Computed values

gas-phase reaction TaCl4(hfac) → TaCl4 + hfac, hfac: hexafluoroacetylacetonato by a collision-limit estimate on ωB97M-V//PBE0-D3(BJ) (remark: not checked against measurements) -> common logarithm of an upper bound on the high-pressure-limit rate constant in s⁻¹ at 200 °C -21.4, common logarithm of an upper bound on the high-pressure-limit rate constant in s⁻¹ at 300 °C -13.9, common logarithm of an upper bound on the high-pressure-limit rate constant in s⁻¹ at 400 °C -8.6